When Ga-doped Si (2×10¹³ cm⁻³) under +0.38% strain is calculated with VASP (PBEsol) (remark: the next with an even envelope), the next-level splitting is 25.6 meV. We ran effective-mass theory with HSE06 parameters and dopant level on InP doped with cadmium to a concentration of 9×10¹⁴ cm⁻³ at a strain of +0.53% (remark: the next with an even envelope) and found that its next-level splitting is 25.7 meV.